Calculated properties

## PdAu2Zn2 (space group R-3m)
r2SCAN meta-GGA results
formation energy: -0.3 eV per atom

## ZnAlGaSeTe3 (space group P1)
HSE06 hybrid DFT results
formation energy: -0.6 eV per atom